Simulation summary

According to mBEEF, Sn_Mg (next to 3 Mg, 3 Pd and 1 Zn) in Mg₆Pd₂Zn in P3̄m1 (1 in every 24 substituted) (remark: doubtful: it includes the strain energy of another functional's geometry) has a substitutional energy of -0.2 eV.
According to MN15-L, Al_Zn in antiperovskite Ni₃ZnC (1 in every 8 substituted) has a near-Fermi-level density of states (DOS, window half-width ≈ 0.4 eV) of 0.628 states/eV per atom.
According to DFT (r2SCAN), Ga₂Al₁₀SiAs₅Sb₆ in Cm (two solute atoms near each other) has a minimum Si–Si separation of 3.984 Å.
At the DFT-PBEsol level, the (110) surface of Pt3Pd2 in I4/mmm (7.8 Å film) shows a surface energy γ of 2.1 J/m^2.
At the DFT (r2SCAN) level, Sc₂Ge(0 0 1) surface in P4/nmm (film thickness 22.3 Å) shows a mean NN distance of 2.852 Å, a slab thickness between the outermost nuclei of 19.99 Å and a shortest interatomic distance d_min of 2.797 Å.
According to r2SCAN+rVV10, titanium orthosilicate in P6₃mc (remark: doubtful) has a hole effective mass (harmonic mean over directions) of 1.867 m₀.
At the SevenNet-l3i5 (machine-learned potential) level, neutral v_Pd (next to 6 Pd and 6 Pt) in Pt₄Pd₃ in Immm (35-atom host supercell, Pd-rich regime) shows an E_f of 0.9 eV.
At the optB88-vdW level, neutral v_Se in Nb₂Pt₃S₈Se₂ in P3̄m1 (45-atom host supercell) (remark: doubtful: the cells may differ in a second way, such as a distortion that only some of them made, so their differences needn't come from the stated change) shows a near-Fermi-level density of states (DOS, window half-width ≈ 0.4 eV) of 0.351 states/eV per atom.
According to GLLB-SC, WMo₂STe₅ in Cm has a theoretical bandgap of 1.3 eV.
According to DFT (r2SCAN), ordered Sc₀.₂In₀.₆Al₀.₂N(1 0 0) surface in Imm2 (film thickness 5.1 Å) (remark: doubtful: the cell's symmetry or starting geometry may have kept it from a lower structure) has a surface energy γ of 1.7 J/m^2.
According to DFT-PBEsol, chalcopyrite CdSiSb₂(1 1 0) surface (film thickness 9.0 Å) has an electron affinity of 4.4 eV.
At the DFT (r2SCAN) level, Co₂AgAl₄ in R3̄m shows a magnetic moment of 0.2 μ_B/atom.